DFT results

Task: estimate the r2SCAN+rVV10 result for MoSeTe (Cm) (-1% biaxial strain in the (100) plane).
Answer: strain-induced change in total energy 2.909 meV/atom and ⟨σ_∥⟩ (tension positive) -1.898 GPa